Simulation summary

- monoclinic MgMo2O7 in P2_1, (12-1) slab: DFT (r2SCAN) surface energy per unit area 0.3 J/m^2
- orthorhombic Hf3RhO in Cmcm, (150) slab: DFT (PBEsol) surface energy per unit area 1.9 J/m^2